Within r2SCAN, calibrated, Ta2WRu (space group Fm-3m) (element: Ru) is found to have a ⁹⁹Ru isomer shift of 0.00 mm/s.